Calculated properties

| Crystal | Symmetry | Functional | Result |
|---|---|---|---|
| Ca<sub>2</sub>MgZn<sub>4</sub>Al<sub>3</sub> | P-4m2 | DFT (r2SCAN) | Im ε<sub>inter</sub> at ħω = 3 eV 16; Im ε<sub>inter</sub> at ħω = 5 eV 4.2 |
| CrMn<sub>4</sub>Co<sub>3</sub> | P4/mmm | DFT (r2SCAN) | Im ε<sub>inter</sub> at ħω = 3 eV 22; Im ε<sub>inter</sub> at ħω = 5 eV 8.1 |
| MnNiIr<sub>2</sub> | I4/mmm | DFT (r2SCAN) | Im ε<sub>inter</sub> at ħω = 0.5 eV 191; Im ε<sub>inter</sub> at ħω = 0.75 eV 97; Im ε<sub>inter</sub> at ħω = 1 eV 62; Im ε<sub>inter</sub> at ħω = 1.25 eV 49; Im ε<sub>inter</sub> at ħω = 1.5 eV 41; Im ε<sub>inter</sub> at ħω = 2 eV 29 |
| Pd<sub>5</sub>ZnSb | P4/mmm | DFT (r2SCAN) | Im ε<sub>inter</sub> at ħω = 3 eV 10; Im ε<sub>inter</sub> at ħω = 5 eV 4.7 |
| LaMg<sub>8</sub>Sb<sub>6</sub> | R-3 | r²SCAN+rVV10 | Im ε<sub>inter</sub> at ħω = 0.5 eV 2.8; Im ε<sub>inter</sub> at ħω = 0.75 eV 5.1; Im ε<sub>inter</sub> at ħω = 1 eV 2.4; Im ε<sub>inter</sub> at ħω = 1.25 eV 2.2; Im ε<sub>inter</sub> at ħω = 1.5 eV 1.1; Im ε<sub>inter</sub> at ħω = 2 eV 2.9 |
| CaIr<sub>4</sub>As<sub>12</sub> | Im-3 | DFT (r2SCAN) | Im ε<sub>inter</sub> at ħω = 0.5 eV 33; Im ε<sub>inter</sub> at ħω = 0.75 eV 17; Im ε<sub>inter</sub> at ħω = 1 eV 4.1; Im ε<sub>inter</sub> at ħω = 1.25 eV 5.2; Im ε<sub>inter</sub> at ħω = 1.5 eV 3.2; Im ε<sub>inter</sub> at ħω = 2 eV 6.1 |
| Ni<sub>7</sub>As<sub>2</sub>Te | I4/mmm | DFT (r2SCAN) | Im ε<sub>inter</sub> at ħω = 3 eV 13; Im ε<sub>inter</sub> at ħω = 5 eV 6.1 |
| NiPdZnAl | P4mm | DFT (r2SCAN) | Im ε<sub>inter</sub> at ħω = 3 eV 8.1; Im ε<sub>inter</sub> at ħω = 5 eV 7.9 |
| BaOsO<sub>3</sub> | Pm-3m | DFT (r2SCAN) | Im ε<sub>inter</sub> at ħω = 3 eV 0.65; Im ε<sub>inter</sub> at ħω = 5 eV 2.2 |
| AgZn<sub>2</sub> | C2/m | DFT (r2SCAN) | Im ε<sub>inter</sub> at ħω = 3 eV 13; Im ε<sub>inter</sub> at ħω = 5 eV 2.6 |
| TlAuSe | Imma | r²SCAN+rVV10 | Im ε<sub>inter</sub> at ħω = 3 eV 15; Im ε<sub>inter</sub> at ħω = 5 eV 7.6 |
| ZrCuZn | P-6m2 | DFT (r2SCAN) | Im ε<sub>inter</sub> at ħω = 0.5 eV 48; Im ε<sub>inter</sub> at ħω = 0.75 eV 44; Im ε<sub>inter</sub> at ħω = 1 eV 32; Im ε<sub>inter</sub> at ħω = 1.25 eV 32; Im ε<sub>inter</sub> at ħω = 1.5 eV 32; Im ε<sub>inter</sub> at ħω = 2 eV 28 |